First-principles data

* second transition state in the aqueous oxidation of the Si-Si bond of Si(OH)-Si at a corner of a ten-atom cage cut from silicon and capped with H, as on a (111) face (a cluster model of silicon) by H2O2, 3 further explicit waters, etchant at 1 mol/L, multistep oxidation; at this point: H transfer: B3LYP-D4/C-PCM Si-Si distance (bond to the leaving group) 2.512 Å, magnitude of the imaginary frequency 515 cm-1
* second intermediate in the aqueous cleavage of the Si-Si bond of Si(SiH3)(OH)2-SiH3 (a cluster model of silicon) by OH⁻, 3 further explicit waters, etchant at 1 mol/L, associative path; at this point: with the bond broken and a new group on the center: B3LYP-D4/C-PCM Si-Si distance (bond to the leaving group) 4.084 Å
* the second transition state in the aqueous cleavage of the Si-Si bond of SiH3-SiH3 (a cluster model of silicon) by water (helped by H3PO4), 3 further explicit waters, etchant at 1 mol/L, direct path with no adduct; at this point: 3 H transfers: B3LYP-D4/C-PCM Si-Si distance (bond to the leaving group) 4.319 Å, magnitude of the imaginary frequency 210 cm-1
* second transition state in the aqueous oxidation of the Si-Si bond of SiH(OSiH3)2-SiH3 (a cluster model of silicon's native oxide) by HO2⁻, 3 further explicit waters, etchant at 1 mol/L, multistep oxidation; at this point: Si-O forms, Si-Si breaks and O-O breaks: B3LYP-D4/C-PCM Si-Si distance (bond to the leaving group) 2.464 Å, magnitude of the imaginary frequency 472 cm-1
* first transition state in the aqueous oxidation of the Si-Si bond of SiF-Si across the dimer of a nine-atom cage cut from Si(100) and capped with H (a cluster model of silicon) by H2O2, 3 further explicit waters, etchant at 1 mol/L, multistep oxidation; at this point: Si-O forms and H transfer: B3LYP-D4/C-PCM Si-Si distance (bond to the leaving group) 2.394 Å, magnitude of the imaginary frequency 499 cm-1, Si-O distance (forming bond) 2.025 Å, angle between the forming bond and the bond to the leaving group 83 degrees
* first transition state in the aqueous cleavage of the Si-Si bond of Si(OH)3-SiH3 (a cluster model of silicon) by HF, 2 further explicit waters, etchant at 1 mol/L, associative path; at this point: Si-F forms and 2 H transfers: B3LYP-D4/C-PCM Si-Si distance (bond to the leaving group) 2.347 Å, magnitude of the imaginary frequency 330 cm-1, Si-F distance (forming bond) 1.882 Å, angle between the forming bond and the bond to the leaving group 84 degrees
* second transition state in the aqueous oxidation of the Si-Si bond of SiH-Si across the dimer of a nine-atom cage cut from Si(100) and capped with H (a cluster model of silicon) by H2O2, 3 further explicit waters, etchant at 1 mol/L, multistep oxidation; at this point: Si-O forms, Si-Si breaks and O-O breaks: B3LYP-D4/C-PCM Si-Si distance (bond to the leaving group) 2.461 Å, magnitude of the imaginary frequency 315 cm-1, Si-O distance (forming bond) 2.606 Å, angle between the forming bond and the bond to the leaving group 44 degrees
* third transition state in the aqueous cleavage of the Si-Si bond of Si(SiH3)2(OH)-SiH3 (a cluster model of silicon) by two HF, 3 further explicit waters, etchant at 1 mol/L, its parts already together, associative path; at this point: 2 H transfers: B3LYP-D4/C-PCM Si-Si distance (bond to the leaving group) 4.207 Å, magnitude of the imaginary frequency 512 cm-1
* third transition state in the aqueous cleavage of the Si-Si bond of Si(BH3⁻)(SiH3)(OH)-SiH3 (a cluster model of silicon with boron) by OH⁻, 3 further explicit waters, etchant at 1 mol/L, associative path; at this point: H transfer: B3LYP-D4/C-PCM (remark: continuum solvation is poor at so high a charge) Si-Si distance (bond to the leaving group) 4.121 Å, magnitude of the imaginary frequency 1171 cm-1
* the second intermediate in the aqueous cleavage of the Si-Si bond of Si(OSiH3)(SiH3)(OH)-SiH3 (a cluster model of silicon with oxygen) by water, 3 further explicit waters, in pure water, associative path; at this point: with the bond broken and a new group on the center: B3LYP-D4/C-PCM Si-Si distance (bond to the leaving group) 4.142 Å
* first transition state in the aqueous oxidation of the Si-Si bond of SiH2(OH)-Si(GeH3)3 (a cluster model of SiGe) by H2O2, 3 further explicit waters, etchant at 1 mol/L, multistep oxidation; at this point: Si-O forms and 2 H transfers: B3LYP-D4/C-PCM Si-Si distance (bond to the leaving group) 2.388 Å, magnitude of the imaginary frequency 540 cm-1, Si-O distance (forming bond) 1.902 Å, angle between the forming bond and the bond to the leaving group 92 degrees
* vapor-phase oxidative addition (OA) step PtCl2(CO) + Si2H6 → Pt(SiH3)2Cl2(CO): ωB97X-D3(BJ) (remark: a species has a lower, rearranged form) Si-Si distance (broken bond, in the product) 2.83 Å, Si-Si Mayer bond order (broken bond, in the product) 0.28, Pt-Si distance (shorter new bond in the product) 2.35 Å, Pt-Si Mayer bond order (shorter new bond in the product) 0.74, Pt-Si distance (longer new bond in the product) 2.36 Å, Pt-Si Mayer bond order (longer new bond in the product) 0.74